Calculated properties

amorphous In-Zn oxide (In:Zn = 1:5), O atom (bonded to 1 In and 3 Zn; 2.94 Å from the defect) at an O vacancy with one H 2.3 Å away (charge -1; as H on metal; the missing O was bonded to 1 In and 4 Zn; the metals nearest to the vacant site are Zn at 1.5 Å, Zn at 1.7 Å, Zn at 2.0 Å, Zn at 2.4 Å and In at 2.4 Å) by r2SCAN meta-GGA (remark: not checked against measurements; a learned potential made the glass; it may ionize in a larger cell; metals trap two of the electrons, and in HSE06 such forms are almost never as stable as charge +1; without the cell's charged background, about 0.2 eV higher per unit of positive charge; with the core hole its sign may differ) -> initial-state ΔBE(O 1s) vs. the O mean in the defect-free film 0.03 eV, O 1s binding energy shift without final-state effects, relative to the same atom in the absence of the defect -0.27 eV
4H-SiC (P63mc), Ge on Si's site next to a vacancy of Si, on the hexagonal site of Si and the hexagonal site of Si, net spin 3 μB at charge -1 and 2 μB at charge -2, in a metastable form at charge -2 by HISS (remark: the spin is unsure; the pair isn't bound at some charges; such values missed their lab check) -> E_em^vert (e⁻ capture, initial q = -1) 0.37 eV, vertical electron photoionization energy of the defect in charge state -2 1.24 eV, vertical photoluminescence energy for hole capture at charge -2 2.44 eV, vertical photoionisation energy for hole release from charge state -1 3.31 eV